Calculations on Ag2In2TeS3 (C2) (temperature: 300) with HSE06 yield a lattice thermal conductivity along c at 300 K by the Boltzmann equation in HSE06 of 1.34 W/(m K).

Calculations on trigonal SnGe₃O₈ (P3₂21, No. 154) (temperature: 300) with HSE06 yield a lattice thermal conductivity along c at 300 K by the Boltzmann equation in HSE06 of 4.27 W/(m K).

With HSE06, we obtain for monoclinic Zn₂WO₄(SeO₃) (P2₁, No. 4) (temperature: 300) a lattice thermal conductivity along c at 300 K by the Boltzmann equation in HSE06 of 0.88 W/(m K).

Calculations on AlSiCN (Pmn21) (temperature: 300, grain: 20) with HSE06 yield a lattice thermal conductivity along c at 300 K by the Boltzmann equation in HSE06 of 241.90 W/(m K).

With HSE06, we obtain for tetragonal Mg₂SnSiP₄ (I4̄, No. 82) (temperature: 300) a lattice thermal conductivity along c at 300 K by the Boltzmann equation in HSE06 of 17.13 W/(m K).

With HSE06, we obtain for Ag2ZnGeTe4 (I-4) (temperature: 300) a lattice thermal conductivity along c at 300 K by the Boltzmann equation in HSE06 of 1.61 W/(m K).

With HSE06, we obtain for tetragonal Ag₂BeSiTe₄ (I4̄, No. 82) (temperature: 300) a lattice thermal conductivity along c at 300 K by the Boltzmann equation in HSE06 of 1.69 W/(m K).

Calculations on chalcopyrite ZnGeP2 (I-42d) (temperature: 300) with HSE06+D3 yield a lattice thermal conductivity along c at 300 K by the Boltzmann equation in HSE06 of 48.73 W/(m K). Experiment gives it a thermal conductivity of 36 W/(m K) (chalcopyrite, single crystal, along c).

With HSE06, we obtain for tetragonal MgCd₂ZnSe₄ (I4̄, No. 82) (temperature: 300) a lattice thermal conductivity along c at 300 K by the Boltzmann equation in HSE06 of 5.67 W/(m K).

With HSE06, we obtain for orthorhombic Mg₂HgS₃ (Fdd2, No. 43) (temperature: 300) a lattice thermal conductivity along c at 300 K by the Boltzmann equation in HSE06 of 2.49 W/(m K).

With HSE06, we obtain for tetragonal HgBeTe₂ (I4̄2d, No. 122) (temperature: 300) a lattice thermal conductivity along c at 300 K by the Boltzmann equation in HSE06 of 2.17 W/(m K).

With HSE06, we obtain for orthorhombic MgZnS₂ (Pna2₁, No. 33) (temperature: 300) a lattice thermal conductivity along c at 300 K by the Boltzmann equation in HSE06 of 13.48 W/(m K).